Calculated properties

Compound, Space group, System, Method, Result, measured
cubic perovskite ZrBaO3, -, at 4.5 GPa, DFT-PBE, lattice constant a 4.189 Å; ρ 6.249 g cm⁻³; mean NN distance 2.268 Å; minimum distance from Ba to its nearest neighbors 2.962 Å; maximum distance from Ba to its first-shell neighbors 2.962 Å; ΔV/V -2.782 %, "ZrBaO3 (cubic perovskite, Pm-3m) at ambient pressure: a = 4.193 Å; ZrBaO3 (cubic, Pm-3m) at ambient pressure: density = 6.26 g/cm³ (theoretical (X-ray) density)"
L10 PdFe, -, spin polarization neglected, DFT-PBE, density of states within about 0.4 eV of the Fermi energy 2.198 states/eV per atom, -
WN, P63mc, -, MACE-MPA-0 (machine-learned potential), formation energy -0.16 eV/atom, "WN (δ, WC-type, P-6m2): formation enthalpy = -24.5 kJ/mol, or -0.127 eV/atom (298 K)"
PtS2, P-3m1, "(0001)-plane biaxial strain: +2%, cell clamped out of plane", PBE+D3(BJ), "energy relative to the unstrained structure 11.55 meV atom⁻¹; average in-plane normal stress (+ tensile, − compressive) 5.440 GPa", -